DFT results

Formula & System & Method & Remark & ΔE$_{seg}$ from a substitutional site in bulk NiAl (negative = attractive) [eV] \\
\hline
Ta substituting for Ni at the Σ3 (112)[1-10] symmetric tilt grain boundary in CsCl-type NiAl & substituting on the most open Ni site, one solute atom per 0.80 nm² & r2SCAN & not checked against measurements & -0.85 \\